First-principles data

Crystal & Space group & System & Method & Remark & Result & experimental value \\
\hline
FeRe$_2$CSn & No. 123 & - & PBEsol & not the ground state & near-Fermi-level density of states (DOS, window half-width ≈ 0.2 eV) 0.955 states/eV per atom; spin polarization ratio near the Fermi energy -40.54 %; highest spin moment of any atom 1.214 Bohr magnetons & - \\
ordered Ta$_{0.25}$Nb$_{0.75}$C & No. 12 & under 3 GPa pressure & r2SCAN & - & near-Fermi-level density of states (DOS, window half-width ≈ 0.2 eV) 0.344 states/eV per atom & - \\
PtPd2NiSi4 & Pm & +1.6% biaxial strain in the (100) plane & PBE & - & near-Fermi-level density of states (DOS, window half-width ≈ 0.2 eV) 0.307 states/eV per atom; energy relative to the unstrained structure 6.421 meV atom⁻¹; mean in-plane normal stress in the tension-positive convention 4.243 GPa & - \\
WNbSSe3 & - & sheet & RPBE+SOC & - & near-Fermi-level density of states (DOS, window half-width ≈ 0.2 eV) 0.610 states/eV per atom & - \\
RbInPdO$_3$ & No. 44 & in the RbDyPdO$_3$ lattice & PBEsol & doubtful & near-Fermi-level density of states (DOS, window half-width ≈ 0.2 eV) 0.175 states/eV per atom & - \\
ZrN & P63/mmc & - & PBEsol & - & near-Fermi-level density of states (DOS, window half-width ≈ 0.2 eV) 0.376 states/eV per atom; G$_H$ 127.5 GPa; VRH-averaged elastic modulus E 325.9 GPa; single-crystal elastic constant C11 435.7 GPa; single-crystal elastic constant C12 123.4 GPa; single-crystal elastic constant C13 136.7 GPa & ZrN (Fm-3m): shear modulus 160 GPa; ZrN (fcc, Fm-3m): Young's modulus 510 GPa \\
Mn$_2$FeNi$_3$ & No. 47 & shear strain of +2.25% between the [010] and [100] directions & RPBE & - & near-Fermi-level density of states (DOS, window half-width ≈ 0.2 eV) 0.764 states/eV per atom; spin polarization ratio near the Fermi energy -38.21 %; highest spin moment of any atom 3.301 Bohr magnetons & - \\
Si2C3 & R3m & at 1.5 GPa & rev-vdW-DF2 & - & near-Fermi-level density of states (DOS, window half-width ≈ 0.2 eV) 0.175 states/eV per atom & - \\